w-AlN, lithium–sulfur complex (Li_{Al}–S_{N}), charge 0, spin 1/2, about Cs symmetry, nucleus: Al with 4 N at 1.89 to 1.90 Å, 1.89 Å from the atom with the most spin
functional: PBEsol on HSE06 geometries
²⁷Al nuclear quadrupole coupling constant (NQCC): 3.36 MHz
Voronoi spin population of the atom: -0.001 electrons